Simulation summary

Task: estimate the DFT-PBEsol result for the (110) surface plane of RuPdZnGa (No. 216) (6.4 Å thick).
Answer: surface energy 1.83 J/m^2

Q: What does DFT (r2SCAN) give for the (100) surface plane of Mo2CoNi (No. 139) (7.4 Å thick)?
A: The ⟨dNN⟩ is 2.539 Å, the slab thickness d between the centres of the outermost atoms is 5.495 Å and the shortest interatomic distance is 2.509 Å.

Q: What does PBEsol+D3(BJ) give for a two-dimensional (2D) nanosheet of Ga6Se5S (No. 8) (1-layer) (remark: doubtful)?
A: The E_vac − E_VBM is 5.70 eV.

Q: What does DFT (r2SCAN) give for the (010) surface plane of Sc2Ga3AlN6 (No. 65) (6.4 Å thick)?
A: The calculated Eg (direct) is 0.310 eV.

Task: estimate the hybrid DFT (HSE06) result for P_Se (site 3 of 6) in Ge8SSe6Te (No. 1) (1 of 12 replaced).
Answer: calculated maximum gap around the Fermi energy 0.242 eV and calculated gap between the highest occupied and lowest unoccupied levels 0.000 eV

Task: estimate the DFT (r2SCAN) result for S_N (next to 1 Hf, 1 Ti and 4 Zr) in Hf2ZrTiN4 (No. 99) (1 of 16 replaced).
Answer: ΔE_sub 3.22 eV

Task: estimate the DFT-PBEsol result for Ba_Na in NaC (No. 71) (1 of 16 replaced).
Answer: ΔE_sub 0.64 eV

Q: What does r2SCAN+rVV10 give for Nb_W (site 1 of 2) in W2MoVTe8 (No. 25) (1 of 4 replaced)?
A: The unit cell dimension a is 3.574 Å, the unit-cell parameter b is 14.12 Å, the length of lattice vector c is 6.189 Å, the average distance from the dopant site to its 6 nearest neighbors is 2.770 Å and the relative variation of the volume per atom is 1.086 %.